First-principles data

## CO2 adsorbed on Al/Cu-terminated η2-CuAl(001) (axes b < c < a)
rev-vdW-DF2 results
change in zero-point vibrational energy (ZPVE) upon adsorption: 0 eV
net Bader charge of the adsorbate: -1.78 e
work function change upon adsorption at one adsorbate per 1.23 nm²: 0.37 eV
highest-frequency harmonic mode of the adsorbate: 1241 1/cm